Compound; Space group; Case; Functional; Remark; Formation energy [eV]
ordered GeS0.375Se0.625; P1; neutral V_Ge center (site 1 of 6), 32-atom host supercell, chemical potentials taken from the elemental phases; optB86b-vdW; doubtful: it includes the strain energy of another functional's geometry; 1.71
LaZn2Al2; I4/mmm; neutral La_i center, 25-atom host supercell, chemical potentials taken from the elemental phases; PET-OMat-S (machine-learned potential); -; 5.33